Calculated properties

crystal, system, method, remark, (+1/0) charge transition level above the VBM of amorphous La2O3 [eV]
missing O atom near the interface of amorphous La2O3 with amorphous SiO2, "1.8 Å deep in a-La2O3, measured from interface 1", TASK, one site in one model; a metastable level in HSE06; the glass itself may hold the carrier; a nearby site is lower; a lower state of another sort isn't counted; the same calculation in HSE06 missed its lab check, 4.07